Q: What does HSE06 give for Ba4Si3Ge9 in Cm (remark: doubtful: it includes the strain energy of another functional's geometry)?
A: The formation energy is -0.24 eV/atom.

Task: estimate the PET-MAD-S 1.6 (machine-learned potential) result for a substitutional In impurity at the Pb site in Na$_2$Pb$_2$S$_3$ in P$\bar{1}$, No. 2 (1 in 10).
Answer: substitution energy 0.51 eV

Task: estimate the r²SCAN result for a substitutional Ge impurity at the As site (site 2 of 2) in In$_7$As$_4$Sb$_3$ in R3, No. 146 (1 in 8).
Answer: lattice constant a 11.76 Å, lattice constant c 10.95 Å, mean distance from the doped site to its 4 nearest neighbours 2.619 Å and change in volume per atom -0.051 %

Task: estimate the PBEsol result for the Ta$_{11}$W(010) surface in Cmmm, No. 65 (13.9 Å film).
Answer: work function 4.83 eV